First-principles data

Q: What does r²SCAN+rVV10 give for the etch step (*Si)2(*SiH)CH + HCl(g) → (*Si)2CH2 + *SiHCl (HCl breaking the C-Si dimer bond; C in place of the reacting Si atom) on H-Si(100) surface (2×1, 1 H on each dimer atom) (1.18 nm² slab model)?
A: The zero-point energy correction to the barrier relative to the adsorbed reactant is -0.07 eV, the ZPE correction to ETS (referenced to the separated reactants) is -0.04 eV, the ZPE(adsorbed reactant state) − ZPE(separated reactants) is 0.03 eV and the ΔZPE of reaction, from isolated reactants to product is 0.14 eV.

Q: What does r²SCAN+rVV10 give for the reaction O-Hf(NEtMe)3* + H2O + H2O → O-Hf(NEtMe)2(OH)* + HNEtMe + H2O (co-reactant's ligand exchange; following O-H* + Hf(NEtMe)4 → O-Hf(NEtMe)3* + HNEtMe; the grafted Hf is bonded to one O and one OH of the surface) on α-cristobalite SiO2(101) with 4.9 Q3 silanols (single Si-OH) per nm² (lateral cell area of 1.63 nm²)?
A: The ZPE correction to the activation barrier, relative to the adsorbed state is -0.12 eV, the zero-point correction to ETS, with the separated reactants as the zero of energy is 0.10 eV, the zero-point correction to the co-adsorption energy of both molecules before reaction is 0.22 eV and the ΔZPE of reaction (separated reactants → separated products) is 0.08 eV.

Q: What does r²SCAN+rVV10 give for the reaction N-H* + N-SiH2Cl* → (N)2SiH2* + HCl (later ligand exchange; following N-H* + SiH2Cl2 → N-SiH2Cl* + HCl; the grafted Si is bonded to one NH of the surface) on β-Si3N4(0001) with 6.0 NH2 and 6.0 NH per nm² (1.50 nm² cell)?
A: The E_ZPE(TS) − E_ZPE(initial state) is 0.03 eV.

Task: estimate the r²SCAN+rVV10 result for the reaction SiH3CH3(g) → SiH2CH3* + H* (dissociative adsorption) at the two atoms of one dimer (bare Ge and bare Ge) on clean Si(001)-(2×1) (lateral cell area of 2.36 nm²).
Answer: ZPE correction to the activation barrier, relative to the adsorbed state -0.04 eV, zero-point correction to ETS, with the separated reactants as the zero of energy -0.02 eV, change in the pre-reaction adsorption energy on including ZPE 0.02 eV and ΔZPE of reaction (separated reactants → product) 0.03 eV